First-principles data

- ZnAl$_4$As$_4$Te in No. 160, keeping the ZnAl$_4$As$_4$Se lattice: HSE06 hybrid DFT theoretical band gap 1.77 eV
- PtPdSb$_4$ in No. 74: PET-MAD-S 1.6 (machine-learned potential) (remark: doubtful: it relaxed to a cell whose proportions differ from the given one's by over 8%) highest zone-centre vibration of the computed cell 140.4 cm⁻¹, energy relative to the P4/mmm order -1.740 meV/atom
- NbCuCo in P63/mmc: AM05 formation energy -0.02 eV per atom
- Mn$_2$Cd$_5$Ga in No. 55, keeping the Mn$_2$Zn$_5$Ga lattice: r2SCAN meta-GGA mean distance to the nearest neighbour 2.621 Å, mean distance from the Cd site to its 12 nearest neighbours 2.700 Å
- NaAgO$_2$ in No. 47: MACE-MPA-0 (machine-learned potential) volume 13.5 Å³ per atom
- K$_5$AuBi$_2$ in No. 166: MACE-MPA-0 (machine-learned potential) elastic constant C44 2.93 GPa, Poisson's ratio (Hill average) 0.343
- Mg$_2$NiAu$_3$Zn$_{10}$ in No. 8: GGA-PBEsol density of states within about 0.4 eV of the Fermi level 0.305 states/eV per atom
- RbPaF$_6$ in No. 67, at 7.5 GPa: r²SCAN+D3(BJ) theoretical smallest direct gap 4.488 eV